Relaxed structures from a DFT study of Co on Zn's site in ZnO (P63mc)

They can include metastable forms and reference structures, such as a clean host or a free molecule. Learned potentials proposed many of the starting structures, and made any amorphous part.

A periodic cell (CoO70Zn69, net moment 3 μB), relaxed in HSE06:
140
Lattice="0 11.2078 -5.2115 8.0885 -8.4059 -5.2115 -8.0885 -8.4059 -5.2115" pbc="T T T"
O -0.005 -9.337 -13.66
O 0 -3.736 -13.658
Zn -0.001 -7.471 -13.032
Zn -1.618 -4.669 -13.031
Zn 1.618 -4.67 -13.032
Zn -3.235 -1.868 -13.032
Zn 0 -1.868 -13.032
Zn 3.236 -1.868 -13.032
O 0 -13.077 -11.052
O -1.617 -10.274 -11.052
O -3.235 -7.473 -11.052
O 0 -7.472 -11.052
O 3.236 -7.472 -11.052
O -1.617 -4.67 -11.052
O 1.618 -4.671 -11.052
O -3.234 -1.869 -11.053
O 0 -1.869 -11.052
O 3.235 -1.869 -11.052
O -4.853 0.934 -11.053
O -1.618 0.933 -11.052
O 1.618 0.933 -11.052
O 4.853 0.933 -11.052
O 1.618 -10.274 -11.049
Zn 0 -14.944 -10.426
Zn -1.617 -12.142 -10.426
Zn 1.618 -12.142 -10.426
Zn 0.001 -9.341 -10.426
Zn -1.618 -6.538 -10.426
Zn 1.618 -6.539 -10.426
Zn -3.235 -3.736 -10.426
Zn 0 -3.737 -10.426
Zn 3.236 -3.737 -10.426
Zn -4.851 -0.933 -10.427
Zn -1.617 -0.935 -10.426
Zn 1.618 -0.935 -10.426
Zn 4.853 -0.935 -10.426
Zn -6.471 1.867 -10.426
Zn -3.235 1.868 -10.426
Zn 0 1.867 -10.427
Zn 3.236 1.867 -10.426
Zn 6.471 1.868 -10.426
O -1.617 -12.142 -8.447
O 1.618 -12.142 -8.446
O -3.235 -9.341 -8.447
O 0 -9.34 -8.446
O 3.236 -9.34 -8.446
O -4.852 -6.54 -8.447
O -1.617 -6.538 -8.446
O 1.618 -6.538 -8.446
O 4.853 -6.538 -8.446
O -6.471 -3.743 -8.448
O -3.235 -3.736 -8.446
O 0 -3.736 -8.446
O 3.236 -3.736 -8.446
O 6.471 -3.736 -8.446
O -4.847 -0.931 -8.448
O -1.616 -0.934 -8.446
O 1.618 -0.934 -8.446
O 4.852 -0.934 -8.446
O -6.471 1.867 -8.446
O -3.234 1.869 -8.447
O 0 1.868 -8.447
O 3.235 1.868 -8.447
O 6.47 1.869 -8.446
O -4.853 4.67 -8.446
O -1.617 4.67 -8.447
O 1.618 4.67 -8.445
O 4.853 4.67 -8.447
Zn -4.853 -10.274 -7.821
Zn -1.617 -10.274 -7.82
Zn 1.618 -10.274 -7.821
Zn 4.853 -10.274 -7.82
Zn -3.235 -7.473 -7.82
Zn 0 -7.472 -7.82
Zn 3.235 -7.472 -7.82
Zn -4.852 -4.672 -7.821
Zn -1.617 -4.67 -7.82
Zn 1.618 -4.67 -7.82
Zn 4.853 -4.67 -7.82
Co -6.47 -1.868 -7.825
Zn -3.233 -1.868 -7.821
Zn 0.001 -1.869 -7.82
Zn 3.235 -1.869 -7.82
Zn 6.469 -1.868 -7.82
Zn -4.851 0.935 -7.82
Zn -1.617 0.934 -7.821
Zn 1.618 0.934 -7.821
Zn 4.853 0.934 -7.821
Zn -3.235 3.736 -7.82
Zn 0 3.736 -7.821
Zn 3.236 3.736 -7.821
Zn -1.618 6.538 -7.821
Zn 1.618 6.538 -7.818
O -6.471 -7.472 -5.841
O -3.235 -7.472 -5.841
O 0 -7.472 -5.84
O 3.235 -7.472 -5.84
O 6.471 -7.472 -5.841
O -4.853 -4.671 -5.841
O -1.617 -4.67 -5.84
O 1.618 -4.67 -5.84
O 4.853 -4.67 -5.84
O -3.235 -1.869 -5.841
O 0 -1.869 -5.84
O 3.236 -1.869 -5.84
O -1.618 0.933 -5.841
O 1.618 0.933 -5.841
O -3.235 3.735 -5.84
O -0.001 3.735 -5.841
O 3.236 3.735 -5.841
O -1.618 6.537 -5.841
O 1.618 6.537 -5.836
O 0 9.34 -5.841
Zn -4.853 -6.539 -5.215
Zn -1.617 -6.538 -5.215
Zn 1.618 -6.538 -5.214
Zn 4.853 -6.538 -5.215
Zn -3.235 -3.737 -5.215
Zn 0 -3.737 -5.214
Zn 3.235 -3.737 -5.214
Zn -4.853 -0.935 -5.214
Zn -1.618 -0.935 -5.215
Zn 1.618 -0.934 -5.215
Zn 4.853 -0.935 -5.215
Zn -3.235 1.867 -5.214
Zn 0 1.867 -5.215
Zn 3.236 1.867 -5.215
Zn -1.617 4.669 -5.214
Zn 1.618 4.667 -5.215
Zn -0.002 7.473 -5.215
O -3.235 -3.736 -3.235
O 0.001 -3.736 -3.234
O 3.235 -3.736 -3.234
O -1.618 -0.935 -3.235
O 1.618 -0.934 -3.235
O 0 1.866 -3.235
Zn 0 -1.868 -2.609
Zn -1.618 0.933 -2.609
Zn 1.618 0.933 -2.609
Zn 0 3.734 -2.609
